Simulation summary

Formula & Case & Method & Remark & Result \\
\hline
α-cristobalite SiO2(101) surface with 4.9 single silanol groups per nm² & V atom (in Cl3HOV; bonded to O and 3 Cl, and to O of the surface) of the adsorbed product of the step O-H* + VOCl3 → O-VCl3(OH)*, surface coverage 0.61 nm⁻² & r2SCAN on r2SCAN+rVV10 geometries & the product may have lower forms; less sure, as electrons probably drifted into a level that the hole pulls down & Bader atomic charge q(V) in the core-hole final state, hole charge counted 1.79 e; gain in QTAIM electron population of the adsorbate due to the core hole (exaggerates the charge transfer) 0.47 \\
added V atom in a-Si3N4 & charge: 0, configurational average over supercells & r2SCAN & a learned potential made the glass & Bader charge of V at the migration saddle point 1.15 e; net spin moment at the migration saddle point 2.5 Bohr magnetons; closest-atom distance from V in the transition-state configuration for migration 1.98 Å; strain energy of the glass at the transition state of migration 4.61 eV \\